| Crystal | Case | Theory | Result |
|---|---|---|---|
| [CrO3(O2)]²⁻ dianion in the aqueous phase | tetrahedral, singlet, ligand bound by 1 O; ligand, in any protonation state: peroxide | B3LYP-D4/C-PCM with 12 explicit outer waters | mean chromium–ligand oxygen bond length 1.766 Å; average Cr–O distance to the oxo ligands 1.616 Å; number of H-bonds donated to outer-shell waters 0.00; number of H-bonds accepted from outer-shell waters 8 |
| aqueous [Cr(HO2)2(OH)(H2O)3] complex | octahedral, quartet, ligand bound by 2 O, protonated at O ×2; ligand, in any protonation state: peroxide | B3LYP-D4/C-PCM with 12 explicit outer waters | mean chromium–ligand oxygen bond length 1.946 Å; average Cr–O(hydroxide) bond length 1.941 Å; mean bond length ⟨Cr–O_w⟩ 2.078 Å; number of H-bonds donated to outer-shell waters 8; number of H-bonds accepted from outer-shell waters 6 |